Calculations on Re on the C site (ReC) in 4H-silicon carbide (space group P6_3mc) (on the 2a site with 4 Si neighbours at a mean 1.89 Å) with DD-RSH-CAM yield a ZPL (h⁺ capture at q = 0) of 1.93 eV, a relaxation energy for hole capture in charge state 0 of 0.42 eV, an average phonon energy for hole capture in charge state 0 of 68 meV, a lower bound to the Huang-Rhys S factor for hole capture at a centre in charge state 0 of 6.1, a classical activation barrier to radiationless hole capture at a centre of charge 0 of 1.37 eV and a luminescence band maximum for radiative capture of a hole by the defect with charge 0 of 1.51 eV.
Calculations on Mo on Co's site in hcp Co (space group P63/mmc) with PBEsol yield a m_loc (solute) of -0.5 μB and a ΔM_tot (defective minus pristine cell) of -5.8 μB.